Computed values

r2SCAN gives Zr5Ga2Si (space group No. 140) a largest local moment of 0.56 μB, a μ_0M_s of 0.25 T, an absolute DOS spin polarization at E_F of 35 % and a FM stabilisation energy against the most favourable competing order of 13 meV per magnetic atom.

PBE predicts that LiPt (space group No. 221) has a total magnetic moment per atom of 0.0 Bohr magnetons per atom.

r2SCAN gives Hf2In2N (space group No. 164) a ρ of 10.97 g/cm3, an E_hull (compound itself excluded from the hull) of 130 meV atom⁻¹, a cohesive energy of 5.26 eV atom⁻¹ and a density of states at the Fermi energy of 0.50 per eV per atom.

VASP (PBE, rigid bands) predicts that Br|Ge1Si1|Cl at −3% strain with 3.3×10¹² electrons per cm² has an electric-field-induced change in E_g of 39 meV, a gate electrode voltage of 0.413 V and a capacitive effective thickness of 1.57 nm.

PBE gives PdTl2 (space group No. 140) a ρ of 12.22 g/cm3, an E_hull (compound itself excluded from the hull) of -4 meV atom⁻¹, a cohesive energy of 2.71 eV atom⁻¹ and a density of states at the Fermi energy of 0.43 per eV per atom.

HSE06 predicts that TlNbO4 (space group No. 13) has a calculated band-gap energy of 3.6 eV.

r2SCAN predicts that Dy5Pd2Bi (space group No. 140) has an average volume per atom of 26 Å³/atom.

r2SCAN gives the (100) facet of PtBe (space group No. 221) an E_vac − E_F of 4.5 eV.

r²SCAN with independent particles and HSE06's gap predicts that CrVO4-type InPO4 (space group Cmcm) (gap: HSE06, wavelength: 589, thickness: 500) has a polarization-dependent absorption edge shift of 0.55 eV, an optical absorption coefficient α at 589 nm of 0.00 per μm, a high-frequency dielectric constant ε_∞ in the independent-particle approximation of 2.91 and an Abbe number V_d of 63.0.

r²SCAN+rVV10 predicts that CsCaPO4 (space group No. 173) has a calculated smallest direct gap of 4.82 eV.

r²SCAN+rVV10 predicts that RaPTe3 (space group No. 14) has an average volume per atom of 36 Å³/atom.

r²SCAN+rVV10 gives rock-salt VN a formation energy per atom of -1.3 eV atom⁻¹. As measured, it has a formation enthalpy of -217.2 kJ/mol (298 K).